Calculated properties

As3Ba3OTa in Pnma
functional: r2SCAN+rVV10
remark: without LO-TO splitting
maximum zone-center phonon frequency (no LO-TO splitting): 682 1/cm